Calculated properties

C2H4(ads) → CH2CH(ads) + H(ads) on Al-terminated RuAl(100)
functional: optB88-vdW//rev-vdW-DF2
remark: not checked against measurements
reaction energy with each species adsorbed separately: 0.50 eV

rutile GeO2, vacancy–hydrogen complex (V_Ge–H_i), lowest formation energy configuration for each q
functional: HSE06
remark: the supercell may bias an open shell's anisotropy; not checked against measurements
change in formation energy per unit tensile biaxial strain in the (001) plane for charge state -2 with the Fermi level at the valence band maximum: -205 meV/%
strain derivative of the defect formation energy for uniaxial stress along [100] (tensile strain positive), charge state -2, E_F at the VBM, minimum over defect orientations: -59 meV/%
max. dE_f/dε over orientations (uniaxial stress ∥ [100], tensile ε > 0, q = -2, E_F = E_VBM): -54 meV/%

additional H atom in a-Ti42Si8N50, single cell, lowest-energy site, Ti neighbors at 1.91, 1.94 and 2.16 Å
functional: r²SCAN
remark: a learned potential made the glass
lowest of the three H vibrational frequencies with host atoms fixed: 717 1/cm
H local vibrational mode (LVM) frequency (middle of three, fixed host): 1083 1/cm
vibrational frequency ν_max of H (highest of 3 modes, fixed host): 1255 1/cm

bare amorphous Al2O3, reacted SiCl4 (split into Cl2Si (on O) and 2 × Cl (on Al)), coverage 0.90 per nm²
functional: r2SCAN on r2SCAN+rVV10 geometries
remark: one small patch, and a learned potential made the glass; other products may be lower
vacuum-level shift upon adsorption (vs. the adsorbate-free surface): -0.06 eV

monoclinic P21/c HfO2 co-doped with Sc (3.12%) and Nb (3.12%) on the cation sublattice, zero pressure, one Hf30ScNbO64 SQS
functional: r2SCAN+rVV10
effective number of nearest neighbors of Sc: 6.6
average bond length of Sc: 2.149 Å
effective number of nearest neighbors of Hf: 6.7
average bond length of Hf: 2.125 Å
effective number of nearest neighbors of Nb: 6.4
average bond length of Nb: 2.041 Å

the aqueous equilibrium [TaO(OH)4(H2O)]⁻ + H3PO4 ⇌ [Ta(HPO4)(OH)4(H2O)]⁻ + H2O, ligand, in any protonation state: phosphate
functional: r2SCAN-D4/SMD//B3LYP-D4 with no outer waters
remark: not checked against measurements, and ωB97M-V/SMD's mean absolute error on binding constants is 8.1 log units
log_10 K (25 °C): 13.7

amorphous 1:1:4 indium-gallium-zinc oxide, Ga atom (bonded to 4 O; 3.52 Å from the defect) at an O vacancy holding two H (charge +2; as one H on metal and a hydroxyl; the missing O was bonded to 1 In and 3 Zn; nearest metals Zn at 1.9 Å, Zn at 2.0 Å, Zn at 2.4 Å, In at 2.6 Å and Ga at 3.1 Å)
functional: LAK on r2SCAN geometries
remark: such values missed their lab check; a learned potential made the glass
⁷¹Ga C_Q: 15.5 MHz

Al_Hf point defect in Pca21-HfO2, located at the 90° domain wall (head-to-tail configuration, wall plane (011)), twinning operation (a,c,b) with b and c exchanged, wall area per defect 74 Å², defect charge state -1, at (x, y, z) = (0, 0, 0) in the nonpolar parent cell, oxygen not exiting its cation tetrahedron during wall migration
functional: r2SCAN on r2SCAN+rVV10 geometries
remark: not checked against measurements; the periodic cell distorts the wall's potential step; the wall slides freely from some places; uncorrected for its images' field, which can attract the wall
ΔE‡ of the domain-wall step through the defect, easier direction: 0.001 eV
barrier to the wall stepping through the defect in the less favorable direction: 0.226 eV
overall energy barrier for the domain wall to pass the defect, easier direction: 0.359 eV
E_a for domain-wall motion past the defect (overall, hard direction): 0.387 eV

the reaction SiH2I* → SiH2* + I* on Mo/Si-terminated tetragonal MoSi2(110)
functional: r2SCAN+rVV10//rev-vdW-DF2
remark: not checked against measurements
reaction energy with each species adsorbed separately: -0.54 eV

zinc-blende Ge0.5Si0.5, aluminum interstitial, dopant-favourable growth limit, μ_Al − μ_Al(elemental) = 0 eV
functional: r2SCAN with HSE06 band edges + a hydrogenic model with r2SCAN's band mass
remark: a lower state may be missing; not checked against measurements
formation energy (charge 0, Fermi level at VBM): 3.51 eV

interstitial C at the 104° (2 -3 5)/(-1 0 -1) asymmetric grain boundary in MnP-type NiSi, number 3 of 147 candidate sites, most stable first, ranked by a machine-learned force field, solute areal density 0.79 nm⁻²
functional: r2SCAN + Landauer transport
remark: this method missed its lab check on pure metals' clean boundaries; may depend on the cell's size; may not be converged
change in specific resistance relative to the clean grain boundary: -0.102 fΩ m²
AR: 1.83 fΩ m²
mean reflection coefficient for electrons arriving from the (2 -3 5) grain: 50.6 %
mean reflection coefficient for electrons arriving from the (-1 0 -1) grain: 54.2 %
Landauer conductance divided by cross-sectional area: 0.2855 ×10¹⁵ S/m²

the gas-phase dissociation RhCp(cod) → Rh(cod) + Cp, cod: 1,5-cyclooctadiene
functional: B2GP-PLYP-D3(BJ)//ωB97X-D3(BJ)
remark: not checked against measurements
0 K bond dissociation energy: 4.31 eV